Crystal; Space group; Case; Theory; Result
Mo; Im-3m, no. 229; B-N interstitial pair, pair at 1.56 Å in a cell of 108 lattice sites, bridged by 3 host atoms, 6 Mo in the first shell of B, 4 in that of N; r2SCAN meta-GGA; "relaxation volume change ΔV_rel on pairing -1.6 Å³; maximum host-atom displacement 0.84 Å; partial charge on boron from Bader analysis -0.24 e; nearest B–Mo separation 2.06 Å; partial charge on nitrogen from Bader analysis -1.69 e; nearest N–Mo separation 2.03 Å"
Cu; Fm-3m, no. 225; Co_Cu-H_i pair, 1.82 Å pair in a 108-site cell, 4 host atoms common to both first shells, H–Cu coordination number 5; r2SCAN meta-GGA; "relaxation volume change ΔV_rel on pairing -0.2 Å³; maximum host-atom displacement 0.05 Å; partial charge on cobalt from Bader analysis 0.21 e; nearest Co–Cu separation 2.51 Å; offset Δr(Co) from the lattice site 0.03 Å; partial charge on hydrogen from Bader analysis -0.30 e"